compound & method & remark & result \\
\hline
amorphous SiCN:H (47 at.% Si, 9 at.% C, 25 at.% N and 19 at.% H, density 2.020 g/cm³) & r2SCAN+rVV10 & a learned potential made the glass & Young's modulus 95.853 GPa; mean bond length 1.940 Å; formation energy -0.333 eV/atom; pressure -2.978 GPa \\
amorphous BN:H (62 at.% B, 24 at.% N and 14 at.% H, density 2.915 g/cm³) & r2SCAN+rVV10 & a learned potential made the glass & Young's modulus 525.997 GPa; mean coordination 4.859; mean bond length 1.648 Å; formation energy -0.201 eV/atom; pressure 27.388 GPa \\
amorphous SiB:H (9 at.% Si, 58 at.% B and 33 at.% H, density 1.526 g/cm³) & r2SCAN+rVV10 & a learned potential made the glass & Young's modulus 66.695 GPa; mean coordination 5.721; mean bond length 1.841 Å; formation energy 0.075 eV/atom; pressure -1.521 GPa \\
amorphous SiCN:H (36 at.% Si, 26 at.% C, 26 at.% N and 12 at.% H, density 2.905 g/cm³) & r2SCAN+rVV10 & a learned potential made the glass & Young's modulus 279.113 GPa; mean coordination 3.674; mean bond length 1.787 Å; formation energy -0.373 eV/atom; pressure 1.795 GPa \\
amorphous C51H49 at 2.213 g/cm³ & r2SCAN+rVV10 & a learned potential made the glass & Young's modulus 250.488 GPa; mean coordination 3.738; mean bond length 1.495 Å; formation energy 0.177 eV/atom; pressure 27.248 GPa \\
amorphous BCN:H (38 at.% B, 31 at.% C, 20 at.% N and 11 at.% H, density 3.148 g/cm³) & r2SCAN+rVV10 & a learned potential made the glass & Young's modulus 587.075 GPa; mean coordination 4.060; mean bond length 1.556 Å; formation energy 0.014 eV/atom; pressure 38.443 GPa \\
amorphous SiB$_{12.833}$C$_2$N$_{0.833}$ (density 1.938 g/cm³) & r2SCAN+rVV10 & a learned potential made the glass & Young's modulus 198.302 GPa; mean bond length 1.763 Å; formation energy 0.247 eV/atom; pressure -6.745 GPa \\
amorphous Si75H25 at 1.947 g/cm³ & r2SCAN+rVV10 & a learned potential made the glass & Young's modulus 70.376 GPa; mean coordination 3.989; mean bond length 2.355 Å; formation energy 0.204 eV/atom; pressure 0.026 GPa \\
amorphous SiNO (atomic ratio Si:N:O = 55:38:7, density 2.349 g/cm³) & r2SCAN+rVV10 & a learned potential made the glass & Young's modulus 138.568 GPa; mean coordination 3.387; mean bond length 1.910 Å; formation energy -0.846 eV/atom; pressure -6.229 GPa \\
amorphous SiN$_{0.389}$ (density 2.661 g/cm³) & r2SCAN+rVV10 & a learned potential made the glass & Young's modulus 157.582 GPa; mean coordination 3.723; mean bond length 2.078 Å; formation energy -0.320 eV/atom; pressure 1.634 GPa \\
amorphous C:H (78 at.% C and 22 at.% H, density 2.332 g/cm³) & r2SCAN+rVV10 & a learned potential made the glass & Young's modulus 295.610 GPa; mean coordination 3.349; mean bond length 1.477 Å; formation energy 0.385 eV/atom; pressure 8.515 GPa \\
amorphous SiCN:H (21 at.% Si, 23 at.% C, 29 at.% N and 27 at.% H, density 2.923 g/cm³) & r2SCAN+rVV10 & a learned potential made the glass & Young's modulus 259.184 GPa; mean coordination 3.549; mean bond length 1.667 Å; formation energy -0.392 eV/atom; pressure 17.921 GPa \\